DFT results

Ti₂HfTe₆ (P3̄1m, trigonal) by DFT-LDA (remark: doubtful: it includes the strain energy of another functional's geometry) → formation energy -0.7 eV/atom